DFT results

r2SCAN ΔSCF on r2SCAN+rVV10 geometries gives a surface Co atom (bonded to 9 Co, and to N of the adsorbate; 0.2 Å above the adsorbate-free surface's top heavy atom) beside intact adsorbed BuNH2 on Co(0001) (clean surface) (adsorbed at a surface density of 1.19 × 10¹⁴ per cm²) (remark: its lab check passed, but had no case like this; its calibration, in a metal, may not carry over; about the mean of a spin-split line) a Co 2p3/2 BE (vs. EF, one-point calibration to experiment) of 778.33 eV.